polar orthorhombic (Pca21) Hf0.5Zr0.5O2 with V on 12.5% of the cation sites and N on 6.25% of the anion sites (zero stress, single Hf14Zr14V4O60N4 SQS, lowest-energy unconstrained switching path found, 32 f.u. reversed) was studied in r2SCAN+rVV10 (remark: not checked against measurements), where its switching barrier Eb equals 49.6 meV per formula unit.
Within r2SCAN-D4//ωB97X-D3(BJ), the gas-phase reaction Hf(CH3O)(MeCp)2(CH3) + cyclo[NHSiH2NHSiH2] → Hf(NHSiH2NHSiH2OCH3)(MeCp)2(CH3) (second reactant: a molecular model of a silazane ring of two Si; surface modeled: silicon nitride) (remark: not checked against measurements; a structure keeps a stray imaginary mode) is found to have an enthalpy of the singlet transition state for step 2 of 2 relative to the separated reactants at 298 K of -58.8 kJ mol⁻¹.
A C atom (bonded to H and 2 C, and to 2 W of the surface; one of 2 alike) of intact adsorbed pyrrole on bare W(110) surface (θ = 0.88 nm⁻²) was studied in r2SCAN+rVV10, where its C-H bond distance equals 1.08 Å, its length of the shortest carbon–carbon bond equals 1.48 Å, its d_max(C–C) equals 1.49 Å, its shortest adsorbate–surface C–W distance equals 2.38 Å, its max. C-W bond length (adsorbate-substrate) equals 2.45 Å and its height relative to the topmost heavy atom of the surface before adsorption equals 2.1 Å.
CoSi2 (Fm-3m) (fluorite-type structure, under a constant hydrostatic pressure of 8 GPa, in shear on (001) along [110], other stresses relaxed, stress and strain counted from the hydrostatic state) was studied in RPBE (remark: the structure may change to another form before the highest stress; past the first instability in r2SCAN), where its shear stress based on instantaneous area at a shear strain γ of 14.9% equals 9.46 GPa, its shear stress based on instantaneous area at a shear strain γ of 15.8% equals 9.78 GPa, its shear stress based on instantaneous area at a shear strain γ of 17.5% equals 11.3 GPa, its shear stress based on instantaneous area at a shear strain γ of 21% equals 15.1 GPa, its shear stress based on instantaneous area at a shear strain γ of 24.5% equals 18.7 GPa and its shear stress based on instantaneous area at a shear strain γ of 28% equals 22.0 GPa.
Within ωB97M-V//ωB97X-D3(BJ), gaseous RuBr2(CO)4⁺ (cation of: dibromotetracarbonylruthenium) is found to have a spin multiplicity of the ground state of 2.
Within r2SCAN-D4//ωB97X-D3(BJ), gaseous PtCp(OH) (name: (cyclopentadienyl)(hydroxo)platinum) (remark: not checked against measurements) is found to have an ionization energy without geometry relaxation of 7.87 eV, an AIE of 7.23 eV, an EA_v of 0.90 eV, an adiabatic electron affinity including structural rearrangement of the anion of 1.66 eV and a vertical detachment energy of the rearranged anion of 2.18 eV.
The Al(Si)–In(Si) center in diamond cubic Si (Fd-3m) (charge -1, spin 1/2, about C3v symmetry, nucleus: Si with 4 Si at 2.35 to 2.36 Å, 3.68 Å from the atom with the most spin, mean of 3 alike) was studied in HSE06, where its net unpaired spin inside the atomic Voronoi polyhedron equals 0.027 electrons, its s-orbital spin population in the atom's PAW sphere equals 0.002 electrons, its p-projected spin magnetization within the atom's PAW sphere equals 0.010 electrons and its atomic d spin population ρd (PAW sphere) equals 0.001 electrons.
Ru in place of one Ti atom 1.8 Å below the Si-terminated C54-TiSi2(111) surface (axes a < b < c) was studied in rev-vdW-DF2 (remark: the clean surface is partly reconstructed), where its vertical position of Ru above the clean surface's outermost atoms equals -2.13 Å, its displacement Δr of Ru from its nominal lattice site equals 0.37 Å, its Ru–Si nearest-neighbour distance equals 2.43 Å, its QTAIM charge of Ru equals -0.74 e and its greatest distance moved by a host atom equals 0.24 Å.
L12 LiAl3 was studied in r²SCAN (remark: not checked against measurements), where its Fermi surface area (both spin channels included) equals 37.4 Å⁻², its average carrier speed at the Fermi level equals 13.0 ×10⁵ m/s and its density of states at the Fermi level equals 0.299 states/(eV atom).
Within HSE06 (partly with r2SCAN force constants) + T-matrix and Boltzmann transport, the point defect H(N) in c-BN (q = -2, H relaxed into a vacancy–H_i-like complex, phonon–electron scattering omitted, n_def = 1 × 10^20 cm^-3) (remark: the same calculation in r2SCAN missed its lab check on dopants that give free carriers; the defect's scattering is probably a little low; from a small supercell, whose images affect the defect strongly) is found to have a mean phonon-defect scattering rate τ⁻¹ at a frequency of 3 THz of 0.49 ns⁻¹, a mean phonon-defect scattering rate τ⁻¹ at a frequency of 4 THz of 1.6 ns⁻¹, a mean phonon-defect scattering rate τ⁻¹ at a frequency of 6 THz of 9.2 ns⁻¹, a mean phonon-defect scattering rate τ⁻¹ at a frequency of 8 THz of 33 ns⁻¹, a mean phonon-defect scattering rate τ⁻¹ at a frequency of 12 THz of 150 ns⁻¹ and a mean phonon-defect scattering rate τ⁻¹ at a frequency of 16 THz of 160 ns⁻¹.
Within rev-vdW-DF2//r2SCAN+rVV10, atomic Cl adsorbed on dried amorphous SiO2, with strained, exposed Si and 1.4 free OH per nm² (coverage 0.69 per nm²) (remark: the same calculation in r2SCAN+rVV10 missed its lab check; one small patch, and a learned potential made the glass; the surface is metastable, as it has a lower form) is found to have an Ead (negative values indicate attraction to the surface) of -1.16 eV and an E(adsorbate/surface) − E(surface) − ½E(Cl2) of 0.26 eV.
The reaction O-H* + Hf(NMe2)4 → O-Hf(NMe2)3* + HNMe2 (first ligand exchange) on β-Si3N4(0001), surface coverage 6.0 OH nm⁻² and 6.0 NH nm⁻² (cell cross-section 1.50 nm² parallel to the surface) was studied in rev-vdW-DF2//r2SCAN+rVV10 (remark: r2SCAN+rVV10 missed its lab check on barriers; no saddle was found; the barrier from the intact adsorbed state is unknown), where its effective energy barrier including the desorption step (largest climb from any state to any later state) equals 0.31 eV.